1. hcp Mg in P63/mmc: vdW-DF2 lattice constant a 3.193 Å, lattice constant c 5.240 Å; vs measured: a = 3.21, c = 5.21 Å (cph)